- PbSnGa2Pt2Ba2Ge2 [C2]: HSE12s density of states within about 0.4 eV of the Fermi energy 0.308 states/eV per atom, enthalpy of mixing ΔH_mix from the Aem2 end members BaPtGaSnGe and BaPtGaPbGe 2.521 meV per atom
- CuSrS2(001) surface [Cmcm], t_film = 4.5 Å: HSE06 calculated band gap 1.20 eV
- Mg5CaAs4(11-20) surface [P-3m1], t_film = 6.4 Å: r2SCAN calculated direct band gap 1.113 eV
- Ca2Pd4InSb3 [P-4m2], neutral Ca-on-Pd antisite (site 2 of 3), 30-atom cell: r2SCAN average nearest-neighbor outward relaxation at the defect site 0.241 Å, maximum host-atom displacement 0.243 Å
- IrYGe [Pnma]: r2SCAN+SOC atomic volume 18.7 A^3/atom
- Zn3Hg2Se4Te [Cm]: PBEsol calculated E_LUMO − E_HOMO 0.000 eV
- CsBr3 [Pnma]: r2SCAN unit-cell parameter a 10.06 Å, b lattice parameter 6.632 Å, unit-cell parameter c 9.685 Å, density 3.831 g/cm^3, avg. NN distance r_NN 2.814 Å, shortest interatomic distance 2.505 Å
- Ag2Au7 [P-31m]: r2SCAN (remark: doubtful) density of states within about 0.4 eV of the Fermi energy 0.317 states/eV per atom